Simulation summary

| compound | case | functional | remark | QCC C_Q for In-115 [MHz] |
|---|---|---|---|---|
| InGaZnO4 in a low-density amorphous state at 5.24 g/cm³ | In atom (bonded to 5 O; 3.81 Å from the defect) at interstitial H (charge -1; as H on metal; nearest metals Ga at 1.6 Å, In at 2.0 Å, Ga at 2.9 Å, Ga at 3.1 Å and Ga at 3.1 Å) | HSE06 on r2SCAN geometries | such values missed their lab check, which had only other elements; a learned potential made the glass; usually not the lowest form at this charge; the sign means little, as η is near 1 | 201 |